DFT results

[HSEsol] helvite (Be3Mn4Si3O12S): elastic stiffness constant C33 = 178 GPa, elastic stiffness constant C44 = 56.0 GPa, elastic stiffness constant C66 = 56.0 GPa
[MS2] 3R-AgGaO2: elastic stiffness constant C33 = 434 GPa, elastic stiffness constant C44 = 15.6 GPa, elastic stiffness constant C66 = 80.4 GPa